{"compound": "raspite (PbWO4)", "space_group": "P21/c", "method": "DFT (r2SCAN)", "elastic stiffness C46 [GPa]": 4.3}
{"compound": "Ba3SrN2F2", "space_group": "Cm", "method": "DFT (r2SCAN)", "elastic stiffness C11 [GPa]": 74.1, "elastic stiffness C12 [GPa]": 34.3, "elastic stiffness C13 [GPa]": 34.5, "elastic stiffness C22 [GPa]": 97.8, "elastic stiffness C23 [GPa]": 36.3, "elastic stiffness C33 [GPa]": 92.5}
{"compound": "sodium hexafluorobismuthate (NaBiF6)", "space_group": "No. 148", "method": "DFT (r2SCAN)", "elastic stiffness C15 [GPa]": -4.0}
{"compound": "CuLa4Si3", "space_group": "No. 25", "method": "DFT (r2SCAN)", "elastic stiffness C11 [GPa]": 110, "elastic stiffness C12 [GPa]": 38.7, "elastic stiffness C13 [GPa]": 32.1, "elastic stiffness C22 [GPa]": 101, "elastic stiffness C23 [GPa]": 47.6, "elastic stiffness C33 [GPa]": 89.7}
{"compound": "PtNiMo2", "space_group": "No. 59", "method": "DFT (r2SCAN)", "elastic stiffness C44 [GPa]": 60.5, "elastic stiffness C55 [GPa]": 120, "elastic stiffness C66 [GPa]": 88.8}
{"compound": "NiCaSi2", "space_group": "No. 63", "method": "DFT (r2SCAN)", "elastic stiffness C44 [GPa]": 79.2, "elastic stiffness C55 [GPa]": 50.6, "elastic stiffness C66 [GPa]": 58.2}
{"compound": "CaCuO2", "space_group": "P4/mmm", "method": "DFT (r2SCAN)", "elastic stiffness C11 [GPa]": 333, "elastic stiffness C12 [GPa]": 165, "elastic stiffness C13 [GPa]": 34.1, "elastic stiffness C33 [GPa]": 200, "elastic stiffness C44 [GPa]": 40.3, "elastic stiffness C66 [GPa]": 139}
{"compound": "Bi2Pd9Sb", "space_group": "No. 123", "method": "DFT (r2SCAN)", "elastic stiffness C11 [GPa]": 174, "elastic stiffness C12 [GPa]": 128, "elastic stiffness C13 [GPa]": 129, "elastic stiffness C33 [GPa]": 176, "elastic stiffness C44 [GPa]": 30.3, "elastic stiffness C66 [GPa]": 29.0}
{"compound": "CH8N4O4S", "space_group": "No. 2", "method": "r2SCAN+rVV10", "elastic stiffness C24 [GPa]": -6.8, "elastic stiffness C25 [GPa]": -1.4, "elastic stiffness C26 [GPa]": -4.4, "elastic stiffness C34 [GPa]": -1.7, "elastic stiffness C35 [GPa]": -8.1, "elastic stiffness C36 [GPa]": 2.0}
{"compound": "C7H3OClF2", "space_group": "No. 2", "method": "r2SCAN+rVV10", "elastic stiffness C45 [GPa]": 0.0, "elastic stiffness C46 [GPa]": 0.1, "elastic stiffness C56 [GPa]": -1.8}
{"compound": "Sc3NiIr2", "space_group": "Cmmm", "method": "DFT (r2SCAN)", "elastic stiffness C44 [GPa]": 71.5, "elastic stiffness C55 [GPa]": 72.0, "elastic stiffness C66 [GPa]": 16.0}
{"compound": "Sr2ZnSbAs", "space_group": "P21/m", "method": "r2SCAN+rVV10", "elastic stiffness C46 [GPa]": -1.7}